Simulation summary

Task: estimate the DFT (r2SCAN) result for a (011̄2)-oriented surface of delafossite CuGaO₂.
Answer: electron affinity (semilocal DFT) 3.79 eV and ionization potential (semilocal DFT) 5.08 eV

Q: What does r2SCAN+rVV10 give for a (0001)-oriented surface of hexagonal Br2 F1 Ho1 (P6₃/mmc, No. 194) (remark: 4f levels left out)?
A: The electron affinity (semilocal DFT) is 3.30 eV and the ionization potential (semilocal DFT) is 7.55 eV.